Simulation summary

- PuSe₂ (P4/nmm): M06-SX net magnetic moment μ 1.6 μB per atom